| compound | space group | case | functional | remark | result |
|---|---|---|---|---|---|
| a shorted capacitor of polar (Pca21) Hf0.5Zr0.5O2 (111) between Ru(0001) electrodes | - | 6 cation planes thick, ordered alloy, hcp Ru strained to fit the film, abrupt single-domain model, polarization counted from cubic fluorite, with Mg in place of all the outermost cations and 1 O removed for each outermost cation at its top interface, polarized away from the top interface | HSE06 band edges on the r²SCAN+rVV10 line-up | this method missed its lab check | n-type SBH (polarization away from the interface) 3.29 eV; electron injection barrier at the electrode to which the polarization points 2.39 eV; Schottky barrier for holes Φ_Bp (P away from the contact) 2.43 eV; p-type Schottky barrier with polarisation pointing towards the interface 3.34 eV |
| amorphous Ga-Zn oxide (Ga:Zn = 1:1) | - | O atom (bonded to 2 Ga and 1 Zn; 2.85 Å from the defect) at interstitial H (charge -1; as H on metal; nearest metals Zn at 1.7 Å, Zn at 1.7 Å, Zn at 3.2 Å, Ga at 3.3 Å and Ga at 3.3 Å) | r2SCAN meta-GGA | not checked against measurements; a learned potential made the glass; usually not the lowest form at this charge; without the cell's charged background, about 0.2 eV higher per unit of positive charge; with the core hole its sign may differ | initial-state O 1s binding energy relative to the average for oxygen in the defect-free film 0.06 eV; initial-state O 1s core-level binding energy shift relative to the same atom in the defect-free structure -0.03 eV |
| amorphous In-Ga-O with In:Ga = 1:1 | - | Ga atom (bonded to 4 O; to 5 O without the defect; 2.28 Å from the defect) at interstitial H (charge -1; as a hydroxyl; nearest metals Ga at 2.3 Å, Ga at 2.6 Å, In at 2.6 Å, Ga at 2.6 Å and In at 2.7 Å) | r2SCAN meta-GGA | such values missed their lab check; a learned potential made the glass; metals trap two of the electrons, and in HSE06 such forms are almost never as stable as charge +1; includes a lasting rearrangement of the glass | ⁷¹Ga C_Q 26.9 MHz; EFG tensor asymmetry 0.41 |
| sphalerite-type AlN with Be and Sn occupying 4.17% and 4.17% of the cation sublattice, respectively | - | zero pressure, one Al44Be2Sn2N48 SQS | r²SCAN+rVV10 | - | mean Bader charge on Al atoms 2.49 e; mean Bader charge on Sn atoms 1.99 e; mean Bader charge on Be atoms 1.73 e; mean Bader charge on N atoms -2.44 e |
| amorphous In-Ga-Zn-O (In:Ga:Zn = 10:1:1) | - | O atom (neighbours Zn at 1.91 Å (which has 4 O), In at 2.11 Å (6 O), In at 2.14 Å (6 O)), sample 6, generated by quenching, no defect introduced, smeared by 1 eV, energy axis anchored to the peak position measured for ZnO | LAK with a full core hole on r²SCAN geometries | not checked against measurements; a learned potential made the glass | maximum cross-section σ_max of the 1st of 3 O K-edge absorption peaks 0.88 Mb; σ_abs at O K-edge peak 2 of 3 0.90 Mb; σ_abs at the 3rd of 3 O K-edge peaks 0.35 Mb |
| Ni | Fm-3m | free-standing 0.87 nm diameter [110] nanowire, 14 atoms per repeat, 300 K, current along the wire, by projection on atomic spheres | DFT (PBEsol) | - | fraction of the ballistic conductance carried by undercoordinated atoms 74.0 % |
| AlN (aluminum nitride) | - | Y_Al–B_Al pair, charge +1, Cs symmetry, local vibrational mode: the highest of 2, mainly a stretch of N-B | r2SCAN meta-GGA | - | wave number within the harmonic approximation 1095 cm⁻¹; harmonic local-mode frequency with boron-10 substituted for the defect's boron-11 atom 1128 cm⁻¹; mode wavenumber in the harmonic approximation (one N 1.46 Å from the defect's B labelled as ¹⁵N rather than ¹⁴N) 1083 cm⁻¹ |
| pristine Rh(111) | - | C atom (in C2H6Al; bonded to 3 H and Al, and to Rh of the surface) of the adsorbed product of the step AlMe3 → AlMe2* + Me*, θ = 1.01 nm⁻² | r²SCAN ΔSCF on r²SCAN+rVV10 geometries | its lab check passed, but had no case like this; the product may have lower forms | C 1s binding energy (referenced to the Fermi level, calibrated to one measured line) 283.58 eV |
| amorphous In-Zn-O with In:Zn = 1:2 | - | O atom (of those within 4 Å) whose 1s level changes most at an O vacancy (charge 0) | HSE06 on r²SCAN geometries | such values missed their lab check; a learned potential made the glass; some sites may ionize in a larger cell; some sites aren't minima in HSE06; some sites include a lasting rearrangement of the glass | mean magnitude of the ¹⁷O quadrupolar coupling constant C_Q over 26 sites 3.03 MHz; smallest absolute ¹⁷O NQCC (C_Q) of 26 oxygen sites 1.40 MHz; ¹⁷O C_Q magnitude (max of 26 sites) 5.87 MHz; standard deviation (1σ) of the magnitude of the ¹⁷O quadrupolar coupling constant C_Q over 26 sites 1.30 MHz; average absolute ¹⁷O quadrupole coupling constant C_Q for the 8 sites where O is bonded to 2 In and 2 Zn 2.74 MHz; average absolute ¹⁷O quadrupole coupling constant C_Q for the 3 sites where O is bonded to 1 In and 2 Zn 4.59 MHz |
| HCO on O-precovered Ru(0001) (5.9 O/nm²) | - | 1.02 nm² of surface per periodic cell | RPBE//rev-vdW-DF2 | the same calculation in rev-vdW-DF2 missed its lab check on clean surfaces | reaction energy to form it from the gases CH4, H2O and H2 1.99 eV |
| parallel bilayer of Bi2SeTe2 in AbCaB AbCaB stacking | - | stacking written from the bottom layer up, anion sites capitalized | optB86b-vdW | not checked against measurements; sensitive to the choice of valence shells | energy relative to AbCaB CaBcA stacking 31.37 meV per unit cell; d_int (distance between the layers' facing atomic planes) 3.130 Å |
| hydroxylated wurtzite ZnO(10-10), with 3.0 terminal OH, 3.0 bridging OH and 3.0 H2O per nm² | - | Zr atom (in Cl3Zr; bonded to 3 Cl, and to 3 O of the surface) of the adsorbed product of the step O-H* + ZrCl4 → O-ZrCl3* + HCl, coverage 0.75 per nm² | PBEsol ΔSCF on r²SCAN+rVV10 geometries | its lab check passed, but had no case like this; its calibration, in a metal, may not carry over; the product may have lower forms; less sure, as electrons probably drifted into a level that the hole pulls down; less sure for a transition metal in a compound | Zr 3d5/2 BE (vs. E_vac of the adsorbate-free surface, one-point calibration to experiment) 186.39 eV |
| W adatom at a close-packed V(110) step | - | - | transition-state theory on PBEsol | the same calculation in r2SCAN+rVV10 missed its lab check on barriers; the adatom is metastable, as it's lower once it enters or rearranges the surface | jump rate per path over the step edge to the lower terrace at 25 °C 4.4e-21 s⁻¹; jump rate per path over the step edge to the lower terrace at 100 °C 1.7e-14 s⁻¹; jump rate per path over the step edge to the lower terrace at 250 °C 5.7e-07 s⁻¹; jump rate per path over the step edge to the lower terrace at 400 °C 0.0084 s⁻¹ |
| aqueous cleavage of the Ti-N bond of Ti(OOH)(OH)2-NHTi(OH)3 (a cluster model of titanium nitride in peroxide) by HF with H3O⁺ | - | reactants plus 3 explicit H2O, preformed etchant complex conc. 1 M, incoming group attaches to the metal first | ωB97M-V/SMD//B3LYP-D4 | this method missed its lab check; the change with temperature is unreliable; the metal has fewer neighbors than in many solids, so may react far more easily than its film; the metal may hold too few waters; ωB97M-V's barriers on metals are below measured ones; forms with a further bridge, which can be much lower, were left out | effective activation Gibbs energy at 80 °C (maximum rise above the lowest preceding minimum, reactants included) 31.7 kJ mol⁻¹; log10 of the pseudo-first-order Eyring rate constant per bond in s⁻¹ at 80 °C and 1 mol/L preassociated etchant 8.2 |
| gas-phase dissociative ionization e⁻ + W(CO)5(NMe3) → W(CO)5 + NMe3⁺ + 2 e⁻ | - | - | B2GP-PLYP-D3(BJ)//ωB97X-D3(BJ) | not checked against measurements | thermodynamic energy threshold E_thr at 0 K 9.46 eV |
| amorphous In-Ga-Zn-O (In:Ga:Zn = 4:2:3) | - | O atom (neighbours In at 2.11 Å (which has 5 O), In at 2.11 Å (5 O), In at 2.12 Å (5 O); 2.59 Å from the defect) at an O vacancy (charge +2; the missing O was bonded to 4 In; nearest metals In at 2.3 Å, In at 2.5 Å, In at 2.6 Å, Zn at 3.2 Å and In at 3.4 Å) | LAK ΔSCF on r²SCAN geometries | not checked against measurements; a learned potential made the glass; without the cell's charged background, about 0.2 eV higher per unit of positive charge | O 1s core-level binding energy shift relative to the O average in the defect-free film -0.21 eV |